{"compound": "gaseous Pt(OH)(hfac)", "system": "name: (hexafluoroacetylacetonato)(hydroxo)platinum", "method": "G0W0@ωB97X-D3(BJ)//ωB97X-D3(BJ)", "remark": "not checked against measurements", "binding energy of occupied level 25 (counted from the highest, with levels of like energy grouped) [eV]": 24.3, "binding energy of occupied level 26 (counted from the highest, with levels of like energy grouped) [eV]": 25.2, "binding energy of occupied level 27 (counted from the highest, with levels of like energy grouped) [eV]": 26.2, "binding energy of occupied level 28 (counted from the highest, with levels of like energy grouped) [eV]": 30.0, "binding energy of occupied level 29 (counted from the highest, with levels of like energy grouped) [eV]": 33.6, "binding energy of occupied level 30 (counted from the highest, with levels of like energy grouped) [eV]": 38.7}
{"compound": "gaseous RuF2Cl2", "system": "name: dichlorodifluororuthenium", "method": "G0W0@ωB97X-D3(BJ)//ωB97X-D3(BJ)", "remark": "not checked against measurements; a ground state's spin is unsure", "binding energy of occupied level 25 (counted from the highest, with levels of like energy grouped) [eV]": 35.9, "binding energy of occupied level 26 (counted from the highest, with levels of like energy grouped) [eV]": 36.5}
{"compound": "gaseous Rh(thd)(CO)", "system": "name: carbonyl(2,2,6,6-tetramethyl-3,5-heptanedionato)rhodium", "method": "G0W0@ωB97X-D3(BJ)//ωB97X-D3(BJ)", "remark": "not checked against measurements", "binding energy of occupied level 25 (counted from the highest, with levels of like energy grouped) [eV]": 17.7, "binding energy of occupied level 26 (counted from the highest, with levels of like energy grouped) [eV]": 18.6, "binding energy of occupied level 27 (counted from the highest, with levels of like energy grouped) [eV]": 19.5, "binding energy of occupied level 28 (counted from the highest, with levels of like energy grouped) [eV]": 20.9, "binding energy of occupied level 29 (counted from the highest, with levels of like energy grouped) [eV]": 22.4, "binding energy of occupied level 30 (counted from the highest, with levels of like energy grouped) [eV]": 23.7}